First-principles data

Crystal	System	Theory	Remark	Result
clean (110) surface of tungsten	reaction [C4H7O]* + Hf(MeCp)2Me(OMe) → Me* + [C4H7O]Hf(MeCp)2(OMe)* (Hf(MeCp)2Me(OMe) = methoxo(methyl)bis(methylcyclopentadienyl)hafnium) at a full inhibitor layer of butanal (bound by butanal → C4H7O* + ½ H2; 4.0 per nm²), 1.48 nm² cell	rev-vdW-DF2//r2SCAN+rVV10	not checked against measurements; from a constrained structure, not a true saddle	transition-state energy (relative to the separated reactants) 2.09 eV; activation barrier (from the adsorbed state) 2.71 eV
a-SiO2 slab with 4.1 surface OH per nm²	reaction O-[C4H12NSi]* + HfCp(NMe2)3 → O-Hf(C5H5)(NMe2)2* + [C4H12NSi]NMe2 (HfCp(NMe2)3 = (cyclopentadienyl)tris(dimethylamido)hafnium) at a full inhibitor layer of bis(dimethylamino)dimethylsilane (bound by SiMe2(NMe2)2 + H* → SiC4H12N* + C2H7N; 2.1 per nm²), less one molecule per cell,, 1.45 nm² cell	r2SCAN+rVV10	not checked against measurements; one patch of a glass that a learned potential made; the reference layer relaxed to a lower form; the slab has a lower form	transition-state energy (relative to the separated reactants) 1.24 eV; activation barrier (from the adsorbed state) 2.11 eV; reaction energy (from the separated reactants to the adsorbed products) -0.22 eV; reaction energy (from the separated reactants to the separated products) -0.46 eV
bare Ru(0001)	reaction RuO4 → RuO3* + O* at a full inhibitor layer of methanesulfonic acid (bound by MeSO3H → CH3SO3* + ½ H2; 5.7 per nm²), 1.57 nm² cell	r2SCAN+rVV10	not checked against measurements; includes a rearrangement of the surface; the inhibitors move aside, over an unknown barrier; the top may be a constrained point on the way into the layer	transition-state energy (relative to the separated reactants) 0.41 eV; shift of the transition-state energy by the inhibitor (inhibited less uninhibited surface, each at its best site) 5.67 eV
amorphous Si3N4 with 4.3 NH2 and 4.3 NH per nm²	reaction N-H* + Ru(tmm)(CO)3 → N-Ru(CO)3(tmm·H)* (Ru(tmm)(CO)3 = tricarbonyl(trimethylenemethane)ruthenium) at a full inhibitor layer of hexafluoroacetylacetone (enol) (bound by Hhfac + NH2* → C5HO2F6* + NH3; 1.7 per nm²), 1.16 nm² cell	rev-vdW-DF2//r2SCAN+rVV10	not checked against measurements; from a constrained structure, not a true saddle; its edge-sharing tetrahedra may be unusually reactive; one patch of a glass that a learned potential made; the slab has a lower form	transition-state energy (relative to the separated reactants) 2.43 eV; activation barrier (from the adsorbed state) 2.87 eV; shift of the transition-state energy by the inhibitor (inhibited less uninhibited surface, each at its best site) 2.04 eV
bare Mo(110)	reaction MoOCl4 → MoOCl3* + Cl* at a full inhibitor layer of butanal (bound by butanal → C4H7O* + ½ H2; 5.9 per nm²), 1.54 nm² cell	r2SCAN+rVV10	not checked against measurements; an unconfirmed saddle; the inhibitors move aside, over an unknown barrier	transition-state energy (relative to the separated reactants) -0.15 eV
amorphous TiO2 with 4.1 OH per nm²	reaction [C6H5N]H* + Ti(NMe2)4 → [C6H5N]Ti(NMe2)3* + HNMe2 (Ti(NMe2)4 = tetrakis(dimethylamido)titanium) at a full inhibitor layer of aniline (bound by aniline + OH* → C6H6N* + H2O; 2.7 per nm²), 1.46 nm² cell	optB88-vdW//r2SCAN+rVV10	not checked against measurements; one patch of a glass that a learned potential made	transition-state energy (relative to the separated reactants) -0.34 eV; activation barrier (from the adsorbed state) 1.20 eV; reaction energy (from the separated reactants to the adsorbed products) -1.68 eV; reaction energy (from the separated reactants to the separated products) -1.12 eV
a-HfO2 slab with 6.7 surface OH per nm²	reaction O-H* + HfCp(NMe2)3 → O-Hf(C5H5)(NMe2)2* + HNMe2 (HfCp(NMe2)3 = (cyclopentadienyl)tris(dimethylamido)hafnium) at a full inhibitor layer of acetylacetone (enol) (bound by Hacac + OH* → C5H7O2* + H2O; 3.3 per nm²), 1.19 nm² cell	HSE06-D3(BJ)//r2SCAN+rVV10	not checked against measurements; a higher saddle may lie on the way; a surface atom is drawn up, over an unknown barrier; an unconfirmed saddle; one patch of a glass that a learned potential made	transition-state energy (relative to the separated reactants) 1.63 eV; activation barrier (from the adsorbed state) 2.41 eV; shift of the transition-state energy by the inhibitor (inhibited less uninhibited surface, each at its best site) 3.38 eV
Si28B6P4O75 model of BPSG with three B and two P for every 14 Si	reaction B-O + H2O → B-OH + H-O of one molecule with one B-O bond, at one 1.36 Å bond picked for a low transition state, with the attacked B bonded to 3 O, and the leaving O to 1 B and 1 Si at an angle of 160° to the bond	r2SCAN on r2SCAN+rVV10 geometries	barely checked against measurements; the glass is a bond-switching model; probably about 0.2 eV too low, to judge by coupled cluster on molecules	transition-state energy (relative to the free gas and the empty glass) 0.46 eV; activation barrier (from the molecule's lowest state beside the bond) 0.83 eV
a-Al2O3 slab with 7.2 surface OH per nm²	reaction Mo(CO)6 → Mo(CO)5* + CO at a full inhibitor layer of bis(dimethylamino)dimethylsilane (bound by SiMe2(NMe2)2 + H* → SiC4H12N* + C2H7N; 1.8 per nm²), less one molecule per cell,, 1.11 nm² cell	rev-vdW-DF2//r2SCAN+rVV10	not checked against measurements; an unconfirmed saddle; one patch of a glass that a learned potential made; the slab has a lower form	transition-state energy (relative to the separated reactants) 0.48 eV; activation barrier (from the adsorbed state) 1.12 eV
TiN (100), bare	reaction RuCp2 → C10H9Ru* + H* (by C-H scission, on the surface's metal atoms; RuCp2 = bis(cyclopentadienyl)ruthenium) at a full inhibitor layer of trimethoxy(propyl)silane (bound by Si(nPr)(OMe)3 → SiC5H13O2* + CH3O*; 1.7 per nm²), less one molecule per cell,, 1.78 nm² cell	optB88-vdW//r2SCAN+rVV10	not checked against measurements; from a constrained structure, not a true saddle	transition-state energy (relative to the separated reactants) -0.27 eV; activation barrier (from the adsorbed state) 0.76 eV; shift of the transition-state energy by the inhibitor (inhibited less uninhibited surface, each at its best site) -0.95 eV
clean (111) surface of copper	reaction [C4H9S]* + HfCp(NMe2)3 → NMe2* + [C4H9S]Hf(C5H5)(NMe2)2* (HfCp(NMe2)3 = (cyclopentadienyl)tris(dimethylamido)hafnium) at a full inhibitor layer of diethyl sulfide (bound by Et2S → C4H9S* + ½ H2; 2.7 per nm²), less one molecule per cell,, 1.48 nm² cell	rev-vdW-DF2//r2SCAN+rVV10	not checked against measurements; an unconfirmed saddle	transition-state energy (relative to the separated reactants) 1.33 eV; activation barrier (from the adsorbed state) 2.13 eV